- C10H4N2S2 (P2_1/c, #14), +1% isotropic strain within the (010) plane: rVV10 CBM effective mass 2.37 mₑ
- Mg2Fe2Ge2N (C2/m, #12): PBEsol+DMFT calculated bandgap energy 0.00 eV
- HRhS2 (Pmn2_1, #31): evGW0@r²SCAN calculated bandgap energy 1.22 eV
- RhAgCu2 (Pmm2): DFT-r2SCAN volume 13.6 A^3/atom
- FeCuAl (P4/nmm, #129), moments aligned in the same direction: DFT-r2SCAN max. atomic spin moment m_s 2.410 μ_B
- BiInTe3 (R3m, #160): LAK electronic density of states near the Fermi level (within about 0.2 eV) 0.528 states/eV per atom
- KBa2O6I (R-3, #148), under uniaxial strain of +1.6% in the [11-20] direction, other dimensions fixed: DFT-HSE06 average nearest-neighbour interatomic distance 2.110 Å, shortest Ba nearest-neighbour distance 2.703 Å, maximum first-shell bond length around barium 3.291 Å
- Au8Zn2Ga (C2/m, #12): WC electronic density of states near the Fermi level (within about 0.4 eV) 0.273 states/eV per atom
- As2S2Se (R3m, #160), +1% isotropic strain within the (0001) plane: rev-vdW-DF2 strain energy E_s 1.669 meV per atom, average in-plane normal stress (+ tensile, − compressive) 1.276 GPa
- Cr8Co (I4/mmm, #139), under uniaxial strain of +2.4% in the [100] direction: DFT-r2SCAN (remark: doubtful) volume 11.5 A^3/atom
- Ta3Nb2CrC6 (P3m1): DFT-r2SCAN unit-cell parameter a 3.153 Å, lattice constant c 15.17 Å, crystallographic density D_x 10.85 g cm⁻³, average nearest-neighbour interatomic distance 2.204 Å
- Pt2Pb3 (P-3m1), on the lattice of Pt2In3: vdW-DF2 electronic density of states near the Fermi level (within about 0.2 eV) 0.440 states/eV per atom
- Sn4ZnSeTe4 (R3m, #160): HSEsol calculated bandgap energy 0.00 eV
- Mg6Te5Se (C2/m, #12): TASK (remark: doubtful) CBM effective mass 0.28 mₑ
- Sr7Bi3O2 (I4/mmm, #139): vdW-DF-C09 calculated bandgap energy 0.00 eV
- La4AsP2Se (P2/m, #10): DFT-r2SCAN unit-cell parameter a 7.470 Å, b 4.315 Å, lattice constant c 7.494 Å, crystallographic density D_x 5.622 g cm⁻³, average nearest-neighbour interatomic distance 3.025 Å, conventional unit-cell parameter β 109.4 degrees